Crystal, Space group, Case, Theory, mh* (harmonic average over directions) [m₀]
MgPb4SSe4, I4/m, P = 6 GPa, BEEF-vdW, 0.202
C8H6I4, P-1, P = 4.5 GPa, SCAN, 0.818